| Crystal | Symmetry | System | Theory | Result |
|---|---|---|---|---|
| L12 CoPt3 | - | gold incorporated on the platinum sublattice, 1 in 24 | r2SCAN+rVV10 | density of states within about 0.4 eV of the Fermi level 0.772 states/eV per atom; spin polarisation near the Fermi level -18.27 %; largest spin moment on one atom 2.280 μB |
| SrMg4AgZn2 | R-3m | neutral Zn interstitial, 32-atom cell | hybrid DFT (HSE06) | density of states within about 0.4 eV of the Fermi level 0.356 states/eV per atom |